Formula & Space group & Case & Theory & Remark & Result \\
\hline
BiLaBa & I4/mmm & point defect La$_\text{i}^{×}$, pure-element reservoirs, 30-atom supercell & OFR2 & doubtful: it includes the strain energy of another functional's geometry & formation energy 1.67 eV \\
AgZn2AlSe4 & I-42m & Ni substituting for Al, 1 in 5 & r²SCAN & doubtful & calculated widest gap near the Fermi level 0.913 eV \\
ScPdIn2 & Cmcm & - & HSE & doubtful: it includes the strain energy of another functional's geometry & formation energy -0.70 eV/atom \\
RuWNbTi & Pmmm & point defect V$_\text{Ru}^{×}$, pure-element reservoirs, 32-atom supercell & PET-OMAD-S (machine-learned potential) & - & formation energy 2.95 eV \\
InCu$_3$ & P6$_3$/mmc & point defect Sn$_\text{In}$, 1 of 6 replaced & MACE-MPA-0 (machine-learned potential) & - & substitution energy -0.04 eV \\
Al$_2$BAs$_3$ (010) surface & Imm2 & film 11.4 angstroms in thickness & r²SCAN & - & ionization potential 4.82 eV \\
TiTaMo2 & P4/mmm & Zr substituting for Ta, 1 in 8 & r²SCAN & - & density of states within about 0.4 eV of the Fermi level 1.212 states/eV per atom \\
A15 niobium-germanium & - & point defect Sc$_\text{Ge}$, 1 of 8 replaced & optB88-vdW & - & density of states within about 0.4 eV of the Fermi level 1.024 states/eV per atom \\
Fe4Ir & I4/m & (110) surface, 13.7 Å film & r²SCAN & - & magnetic moment 2.46 μB/atom \\
Cs2PdHgCl6 & I4/mmm & Rb substituting for Cs, 1 in 6 & r²SCAN & - & lattice constant a 7.476 Å; lattice constant c 10.73 Å; mean distance from the doped site to its 12 nearest neighbours 3.750 Å; change in volume per atom -0.658 % \\
perovskite manganese titanate (001) surface & - & film 10.2 angstroms in thickness & GGA-PBEsol & not the ground state; doubtful: the cells may differ in a second way, such as a distortion that only some of them made, so their differences needn't come from the stated change & calculated band gap 0.98 eV \\
PbSn$_3$Cd$_2$Be$_2$As$_8$ & C2 & - & r²SCAN & - & energy of mixing from BeCdSn2As4 and BeCdPb2As4 in the I-4 structure -1.901 meV/atom \\
Ta2CrCo3 & R-3m & Fe substituting for Co, 1 in 12 & r²SCAN & - & substitution energy 0.30 eV \\
Gd2ZrO5 & Cmcm & (001) surface, 10.9 Å film & r²SCAN & - & magnetic moment 1.75 μB/atom \\
GeSiC & I41md & (110) surface, 14.2 Å film & r2SCAN+SOC & - & calculated band gap 0.21 eV \\
Tl$_4$Cs$_4$Te$_4$SeS & P-1 & - & r²SCAN & - & volume 43.3 Å³/atom \\